Calculated properties

According to r2SCAN meta-GGA, a Zn atom (with a share of the trapped electrons; neighbours O at 2.00, 2.00 and 2.18 Å; nearest metal Zn at 2.41 Å; 2.6 Å from the defect) at interstitial H (charge -1; as a hydroxyl; nearest metals Zn at 2.5 Å, Zn at 2.5 Å, Zn at 2.6 Å, Zn at 2.6 Å and Zn at 3.1 Å) in non-crystalline Ga-Zn oxide of metal composition Ga:Zn = 1:5 (remark: not checked against measurements; a learned potential made the glass; metals trap two of the electrons, and in HSE06 such forms are almost never as stable as charge +1; includes a lasting rearrangement of the glass; without the cell's charged background, about 0.2 eV higher per unit of positive charge; with the core hole its sign may differ) has a Zn 1s BE shift (initial state only) vs. mean Zn BE of the defect-free film of 0.38 eV and an initial-state Zn 1s core-level binding energy shift relative to the same atom in the defect-free structure of 0.58 eV. According to ωB97X-D3(BJ), the gas-phase oxidative addition Ru(acac)2(CO) + NH3 → RuH(acac)2(NH2)(CO) (acac: acetylacetonate) (remark: a species has a lower, rearranged form; the path may end in a higher isomer of the product) has an interatomic distance of the former N–H bond in the product of 3.64 Å, a MBO(N···H) for the cleaved bond in the product of 0.05, a Ru-N distance in the product (new bond) of 1.94 Å, a MBO(Ru–N) for the new bond in the product of 1.06, a Ru-H distance in the product (new bond) of 1.76 Å and a MBO(Ru–H) for the new bond in the product of 0.40. At the rev-vdW-DF2 level, NMe3 adsorbed on bare CoSi2(111), ending in a Si-Co-Si trilayer (non-dissociative adsorption, θ = 0.91 nm⁻²) shows a shortest interfacial N-Si bond, adsorbate N to substrate Si of 2.08 Å. According to ωB97M-V//ωB97X-D3(BJ), the gas-phase dissociation MoEtCl4⁺ (rearranged) → MoCl4 + C2H5⁺ (remark: not checked against measurements) has a dissociation energy D_0 of 1.16 eV. According to r2SCAN meta-GGA, a substitutional silver impurity (Ag_C) in carbon (C) in Fd-3m, cubic (global-minimum configuration found for each charge state) (remark: the spin is unsure) has an ε(0/-) − E_v of 2.91 eV, a shift per unit pressure of the (0/-1) defect level measured from the valence band edge, E_T − E_V of 3 meV/GPa and a shift per unit pressure of the (0/-1) trap depth measured from the conduction band edge, E_C − E_T of 2 meV/GPa. According to LAK on r2SCAN geometries, an In atom (bonded to 5 O; 2.75 Å from the defect) at interstitial H (charge +1; as a hydroxyl; nearest metals In at 2.6 Å, Zn at 2.6 Å, Ga at 2.7 Å, In at 2.8 Å and Zn at 2.8 Å) in amorphous InGaZnO4 of low density (5.24 g/cm³) (remark: such values missed their lab check, which had only other elements; a learned potential made the glass) has a ¹¹⁵In NQCC (C_Q) of -204 MHz. According to ωB97M-V/SMD//B3LYP-D4 with no outer waters, the aqueous [Bi(H₂O)₈]³⁺ ion (eight-coordinate square antiprism, spin singlet) has a Bi partial atomic charge (IAO) of 1.86 e, an average H2O ligand charge (IAO) of 0.14 e and a highest IAO charge on any H atom of 0.435 e. According to detailed balance with unit sticking on rev-vdW-DF2, AlH2(N(CH3)2) adsorbed on W(110) (remark: this method missed its lab check on binding energies) has a log10(k_des/s⁻¹) at 200 °C of -17.6, a log10(k_des/s⁻¹) at 300 °C of -11.3 and a log10(k_des/s⁻¹) at 400 °C of -6.9. At the scalar-relativistic r2SCAN level, a pair of neutral C and Cs atoms in vacuum (most stable electronic state found, plus sign indicates excess positive charge on the Cs side) shows an electric dipole moment μ(r = 1.6 Å) of 5.38 D, an electric dipole moment μ(r = 1.8 Å) of 5.69 D, an electric dipole moment μ(r = 2 Å) of 4.62 D and an electric dipole moment μ(r = 2.2 Å) of 5.78 D. According to r2SCAN+rVV10//rev-vdW-DF2, an overlayer of CO on the TiSi₂(131) slab terminated by both Si and Ti atoms (Strukturbericht C54, bulk axes a < b < c) (surface cell area 1.11 nm²) (remark: not checked against measurements; the surface itself rearranges; a forced packing, past saturation) has a mean adsorption energy per adsorbate at 14.5 per nm² (negative values mean binding) of -0.76 eV. According to HSE06 ΔSCF on r2SCAN+rVV10 geometries, an F atom (bonded to H, and to Hf of the surface; donating an H bond to O) of intact adsorbed HF on hydroxylated (-111) surface of monoclinic HfO₂ with 2.3 terminal and 2.3 bridging OH groups per nm² (adsorption density 0.76 nm⁻²) (remark: its lab check passed, but had no case like this; at best metastable, as a reacted form is lower) has a F 1s core-level binding energy (CLBE, from the surface's pre-adsorption vacuum level, aligned to one measured peak) of 691.68 eV. According to r2SCAN+rVV10, a single Ru atom on free-standing graphene with a V_C monovacancy, 4% biaxial tensile strain (remark: this method missed its lab check) has an E_b at the lowest-energy site, relative to the free atom (positive = bound) of 9.27 eV, an energy at the penetration transition state, referenced to the free atom of -7.16 eV, a relative energy of the deepest site (zero: Ru atom in its bulk) of -2.59 eV, an energy change on moving one Ru atom from the bulk to the transition state for crossing the sheet of -0.49 eV, a most favorable site energy, adatom on the perfect sheet as reference of -7.31 eV and a saddle-point energy for permeation through the sheet, relative to an adatom on the pristine sheet of -5.20 eV.